{"compound": "KLiZnS2", "space_group": "No. 119", "method": "r2SCAN+rVV10", "mass density [g/cm³]": 2.90, "formation energy with respect to competing phases [meV/atom]": -33, "cohesive energy [eV atom⁻¹]": 3.39}
{"compound": "BaSiP2", "space_group": "No. 122", "method": "r2SCAN", "mass density [g/cm³]": 3.82, "formation energy with respect to competing phases [meV/atom]": 40, "cohesive energy [eV atom⁻¹]": 4.21}
{"compound": "K3GaS3", "space_group": "No. 14", "method": "r2SCAN", "mass density [g/cm³]": 2.33, "formation energy with respect to competing phases [meV/atom]": -27, "cohesive energy [eV atom⁻¹]": 3.37}
{"compound": "PdSe", "space_group": "No. 84", "method": "r2SCAN", "mass density [g/cm³]": 7.68, "formation energy with respect to competing phases [meV/atom]": -23, "cohesive energy [eV atom⁻¹]": 3.70, "DOS at E_F [per eV per atom]": 0.05, "lab value": "density 7.8 g/cm³"}